Simulation summary

| Compound | Space group | Case | Method | Result |
|---|---|---|---|---|
| monoclinic GaCuSeTe | No. 9 | +1% equibiaxial strain in (100) | DFT-PBE | total energy per atom referenced to zero strain 1.639 meV/atom; mean biaxial stress (tension positive) 1.059 GPa |
| cubic SnZrBa2O6 | No. 225 | shear strain of +3.6% between the [001] and [110] directions | DFT-PBEsol | total energy per atom referenced to zero strain 5.134 meV/atom; shear stress component 3.206 GPa |